[r2SCAN meta-GGA] Nd2O2(O2) (space group C2/m, no. 12): strongest IR peak position = 265 1/cm, intensity of the strongest IR band = 1058 km/mol, ΣI_IR = 3734 km/mol, highest polar LO phonon frequency = 559 1/cm
[r2SCAN+U+rVV10 and HSE06] MoN2F4 (space group P-1, no. 2): strongest IR peak position = 390 1/cm, intensity of the strongest IR band = 610 km/mol, ΣI_IR = 1492 km/mol, highest polar LO phonon frequency = 738 1/cm
[r2SCAN meta-GGA] La2Pt2O5 (space group P4_2/m, no. 84): strongest IR peak position = 429 1/cm, intensity of the strongest IR band = 1372 km/mol, ΣI_IR = 5911 km/mol, highest polar LO phonon frequency = 611 1/cm
[r2SCAN+rVV10 and HSE06] Ba2MnS3 (space group Pnma, no. 62): strongest IR peak position = 185 1/cm, intensity of the strongest IR band = 390 km/mol, ΣI_IR = 1972 km/mol, highest polar LO phonon frequency = 325 1/cm